formula & symmetry & theory & elastic constant C11 [GPa] & elastic constant C12 [GPa] & elastic constant C13 [GPa] & elastic constant C33 [GPa] & elastic constant C44 [GPa] \\
\hline
Hg2BiBr & R-3m & MACE-MPA-0 (machine-learned potential) & 29.87 & 34.90 & 32.82 & 43.79 & -0.16 \\